First-principles data

Within r2SCAN with half a core hole, the mean spectrum of 8 random O atoms in amorphous InGaZnO4 of low density (5.53 g/cm³) (defect-free, quenched sample 2, 1 eV broadening, energy scale calibrated to ZnO's measured peak) (remark: such values missed their lab check; a learned potential made the glass) is found to have an O K-edge XANES onset energy at σ = 0.25 Mb of 531.96 eV, a centre of gravity of the oxygen K-edge X-ray absorption spectrum over 528–548 eV of 538.94 eV, an energy position of peak 1 of 3 in the O K-edge X-ray absorption near-edge structure of 536.4 eV, an O K-edge photoabsorption peak location (no. 2 of 3) of 539.7 eV and a hν at O K-edge XAS peak 3 of 3 of 544.7 eV.